Simulation summary

DFT (LDA) predicts that γ-MgH2 (Pbcn) (started as Pca21) (remark: doubtful: it includes the strain energy of another functional's geometry) has a ΔE relative to the rutile structure of -2.39 meV per atom.
rigid-ion Morse (force field) predicts that GeO$_2$ (P$\bar{3}$m1, no. 164) (remark: doubtful: it includes the strain energy of another functional's geometry) has a ΔE relative to the rutile structure of 649.3 meV per atom.
DFT (PBEsol) predicts that quartz (SiO$_2$) (P3$_2$21, no. 154) has a ΔE relative to the rutile structure of -59.09 meV per atom.
DFT (r2SCAN) gives ZnF$_2$ (Fm$\bar{3}$m, no. 225) a ΔE relative to the rutile structure of 123.0 meV per atom.
rSCAN predicts that cubic TiO$_2$ (Fm$\bar{3}$m, no. 225) has a ΔE relative to the rutile structure of 263.9 meV per atom.
MACE-MPA-0 (machine-learned potential) gives modified-fluorite RuO$_2$ a ΔE relative to the rutile structure of 113.5 meV per atom.
rSCAN predicts that PtO$_2$ (Fm$\bar{3}$m, no. 225) (remark: doubtful: it includes the strain energy of another functional's geometry) has a ΔE relative to the rutile structure of 509.3 meV per atom.
SCAN predicts that HfO$_2$ (P6$_2$22, no. 180) (remark: doubtful: it includes the strain energy of another functional's geometry) has a ΔE relative to the rutile structure of 357.9 meV per atom.
DFT (LDA) gives SnO2 (P6222) (remark: doubtful: it includes the strain energy of another functional's geometry) a ΔE relative to the rutile structure of 659.6 meV per atom.
DFT (PBE) gives RhO$_2$ (Fm$\bar{3}$m, no. 225) (remark: doubtful: it includes the strain energy of another functional's geometry) a ΔE relative to the rutile structure of 308.1 meV per atom.